When the reaction N-H* + SiHCl3 → N-SiHCl2* + HCl (first ligand exchange) on β-Si3N4(0001) with 6.0 surface NH2 and 6.0 surface NH species per square nanometre (lateral cell area of 1.50 nm²) is calculated with r2SCAN+rVV10 (remark: this method missed its lab check on barriers; a lower path may exist), the energy of the transition state above the separated reactants is -0.25 eV and the Ea,rev (from adsorbed products) is 0.55 eV.
We ran r2SCAN+rVV10 on the reaction O-H* + RuCp2 → O-Ru(C5H5)* + CpH (RuCp2 = bis(cyclopentadienyl)ruthenium) at a full inhibitor layer of (dimethylamino)trimethylsilane (bound by SiMe3(NMe2) + H* → SiC3H9* + C2H7N; 0.7 per nm²) on amorphous SiO2 with a methylated surface, used as a model of SiOCH, having 2.8 Si-CH3 and 1.4 OH per square nanometer (slab cell with a surface area of 1.45 nm²) (remark: not checked against measurements; one patch of a glass that a learned potential made; the slab may have a lower form) and found that its saddle-point energy relative to the isolated reactants is 1.92 eV, its surface reaction barrier starting from the adsorbed state is 2.53 eV, its ΔE‡ shift of the TS level by the inhibitor (inhibited − uninhibited, best site on each) is 0.57 eV, its adsorbed-product state energy with respect to the isolated reactants is 1.07 eV and its overall reaction energy, separated reactants to separated products is 2.59 eV.
We ran HSE06-D3(BJ)//r2SCAN+rVV10 on the reaction MoCl5 → MoCl4* + Cl* at a full inhibitor layer of 3-hexyne (bound by hexyne + H* → C6H11*; 2.7 per nm²), less one molecule per cell, on amorphous TiO2 with 4.1 OH per nm² (1.46 nm² cell) (remark: not checked against measurements; an unconfirmed saddle; one patch of a glass that a learned potential made) and found that its saddle-point energy relative to the isolated reactants is -1.35 eV, its surface reaction barrier starting from the adsorbed state is 0.09 eV and its ΔE‡ shift of the TS level by the inhibitor (inhibited − uninhibited, best site on each) is 0.22 eV.
When the reaction SiH3(NiPr2) → SiH2(NiPr2)* + H* (SiH3(NiPr2) = (diisopropylamino)silane) at a full inhibitor layer of (dimethylamino)trimethylsilane (bound by SiMe3(NMe2) → SiC5H14N* + ½ H2; 1.9 per nm²) on bare Ru(0001) (1.57 nm² cell) is calculated with r2SCAN+rVV10 (remark: not checked against measurements; other bonds change too; the inhibitors move aside, over an unknown barrier), the saddle-point energy relative to the isolated reactants is -2.66 eV and the adsorbed-product state energy with respect to the isolated reactants is -2.83 eV.
When the reaction Mo(C6H6)2 → C12H11Mo* + H* (by C-H scission, with the H going to the surface's N) on clean TiN(100) surface (slab cell with a surface area of 1.16 nm²) is calculated with optB88-vdW//r2SCAN+rVV10 (remark: r2SCAN+rVV10 missed its lab check on barriers; a structure isn't fully relaxed), the saddle-point energy relative to the isolated reactants is 0.31 eV.
When the reaction [C6H5N]H* + Hf(NMe2)4 → [C6H5N]Hf(NMe2)3* + HNMe2 (Hf(NMe2)4 = tetrakis(dimethylamido)hafnium) at a full inhibitor layer of aniline (bound by aniline + OH* → C6H6N* + H2O; 4.5 per nm²) on amorphous Al2O3 with 7.2 OH/nm² (slab cell with a surface area of 1.11 nm²) is calculated with HSE06-D3(BJ)//r2SCAN+rVV10 (remark: not checked against measurements; from a constrained structure, not a true saddle; one patch of a glass that a learned potential made; the slab has a lower form), the saddle-point energy relative to the isolated reactants is 4.60 eV and the surface reaction barrier starting from the adsorbed state is 5.35 eV.
We ran r2SCAN+rVV10 on the reaction [C2H5S]* + HfCl4 → Cl* + [C2H5S]HfCl3 at a full inhibitor layer of ethanethiol (bound by EtSH + OH* → C2H5S* + H2O; 3.3 per nm²) on amorphous HfO2 with 6.7 OH per nm² (1.19 nm² cell) (remark: not checked against measurements; from a constrained structure, not a true saddle; one patch of a glass that a learned potential made; the constraint may raise the top; the products lie above the transition state) and found that its saddle-point energy relative to the isolated reactants is -0.57 eV.
We ran rev-vdW-DF2//r2SCAN+rVV10 on the reaction Hf(OiPr)4 → Hf(OiPr)3* + OiPr* (Hf(OiPr)4 = tetraisopropoxohafnium) at a full inhibitor layer of bis(dimethylamino)dimethylsilane (bound by SiMe2(NMe2)2 → SiC4H12N* + C2H6N*; 1.3 per nm²), less one molecule per cell, on clean W(110) (slab cell with a surface area of 1.48 nm²) (remark: not checked against measurements) and found that its saddle-point energy relative to the isolated reactants is -2.02 eV, its surface reaction barrier starting from the adsorbed state is 0.39 eV, its ΔE‡ shift of the TS level by the inhibitor (inhibited − uninhibited, best site on each) is 0.88 eV and its adsorbed-product state energy with respect to the isolated reactants is -2.19 eV.